Calculated properties

When Ti substituting for Rh at the coincidence interface of RhAl(110) with O-terminated α-quartz SiO2(0001) (substituting on the most open Rh site, one solute atom per 1.25 nm², matched at 10:6 surface cells, rotated by 0°, SiO2 strained by 0.9% and -1.1%) is calculated with r2SCAN meta-GGA (remark: not checked against measurements; an idealized interface, with no sites tried inside the SiO2; the partner has distorted), the solute binding energy relative to a substitutional site in bulk RhAl, negative if bound is -4.85 eV.